Computed values

In5AlAs6 [Pm], neutral As vacancy (site 3 of 6), 24-atom cell, from the pure elements; HSE06 (remark: doubtful: it includes the strain energy of another functional's geometry); defect formation energy 2.9 eV
GeTe, neutral Te vacancy in a sheet, supercell size: 32 atoms, chemical potential limit: Te-rich; PBEsol; defect formation energy 1.8 eV
Cr$_2$Ti$_3$Si$_3$ [P6$_3$/mcm, #193], neutral Si vacancy, vs. pure elements, 32 atoms/cell; WC (remark: doubtful: it includes the strain energy of another functional's geometry); defect formation energy 3.6 eV
PdPtBa$_4$Br$_2$ [P2/m, #10], neutral Pt vacancy, vs. pure elements, 32 atoms/cell; r2SCAN; defect formation energy 2.1 eV
Bi$_3$SnLa$_8$Te$_4$ [R$\bar{3}$m, #166], neutral La vacancy (next to 3 Bi and 3 Te), vs. pure elements, 32 atoms/cell; LDA (remark: doubtful: it includes the strain energy of another functional's geometry); defect formation energy 3.0 eV
Ba8RhAu4 [R-3m], neutral Rh-on-Au antisite (site 1 of 2), 26-atom cell, from the pure elements; SOGGA (remark: doubtful: it includes the strain energy of another functional's geometry); defect formation energy 2.0 eV
Zn$_2$AgAu$_2$Sr [P$\bar{3}$m1, #164], neutral Au antisite on the Ag site, vs. pure elements, 36 atoms/cell; HSE06 (remark: doubtful: it includes the strain energy of another functional's geometry); defect formation energy -0.2 eV
Sn$_3$Ca$_5$H [Fmmm, #69], neutral H vacancy, vs. pure elements, 36 atoms/cell; HSE06 (remark: doubtful: it includes the strain energy of another functional's geometry); defect formation energy 0.7 eV
TaMoSSe3 [P3m1], neutral Ta interstitial, 48-atom cell, from the pure elements; LDA (remark: doubtful: it includes the strain energy of another functional's geometry); defect formation energy -0.3 eV
Mo$_5$VGe$_2$ [P$\bar{4}$m2, #115], neutral vanadium vacancy, vs. pure elements, 32 atoms/cell; HSE06 (remark: doubtful: it includes the strain energy of another functional's geometry); defect formation energy 3.0 eV
TiHf$_5$N$_6$ [R32, #155], neutral B interstitial defect, vs. pure elements, 48 atoms/cell; PBEsol; defect formation energy 4.4 eV
PbAg$_2$GeS$_4$ [Ama2, #40], neutral Ag antisite on the Ge site, vs. pure elements, 32 atoms/cell; HSE06 (remark: doubtful: it includes the strain energy of another functional's geometry); defect formation energy 4.6 eV